RuTeS (space group Pbca) was studied in r2SCAN+rVV10, where its volume equals 18.7 Å^3/atom.

The (01-12) surface of Y2Ni (space group P3m1) (no spin) was studied in DFT-PBEsol, where its surface energy equals 1.16 J m⁻².

orthorhombic ordered Ta1.5Nb3.5Pd8 (space group Pmmm) was studied in DFT (r2SCAN), where its calculated band-gap energy equals 0.00 eV.

Within HSE06+D3, tetragonal Pr2SeS2 (space group I-42d) is found to have a volume of 23.8 Å^3/atom.

monoclinic Bi3SbS6 (space group P21/m) was studied in hybrid DFT (HSE06), where its calculated lowest direct bandgap equals 1.63 eV.

Within r2SCAN+U, rhombohedral NiMn2TiO6 (space group R-3) is found to have an energy gain of the FM state over the most stable alternative spin configuration of -33 meV per magnetic atom.

Within DFT (r2SCAN), triclinic Li3GdNb20O32 (space group P1) (remark: the magnetic order is undecided) is found to have a maximum local magnetic moment of 6.83 Bohr magnetons, a saturation magnetization of 0.14 T and an energy gain of the FM state over the most stable alternative spin configuration of -13 meV per magnetic atom.

Within DFT (r2SCAN), triclinic GdHf7O15F (space group P1) is found to have an E_form of -3.80 eV per atom.

Within r2SCAN+rVV10, Cs2AuF (space group Pnma) is found to have an E_form of -1.56 eV per atom.

Within DFT (r2SCAN), a (211) slab of tetragonal Ti2Fe2Os2AlSb (space group P-4m2) (ISPIN = 1) (remark: may be polar) is found to have a surface energy of 2.81 J m⁻².

Within the study of a defect (r2SCAN, against HSE06's band edges), a missing O atom in rhombohedral perovskite lanthanum aluminum oxide is found to have a mid-gap defect formation enthalpy ΔH_f(V_O) under extreme oxygen-poor growth conditions of -1.05 eV.

orthorhombic ZnInGa2As3Te (space group Pmn21) was studied in r2SCAN+rVV10, where its E_form equals -0.42 eV per atom.